DFT results

Within r2SCANh, LuHf₂TaO₈ (P1, no. 1) (non-spin-polarized) is found to have a calculated minimum direct band gap of 5.11 eV and a mass per unit volume of 10.45 g/cm^3.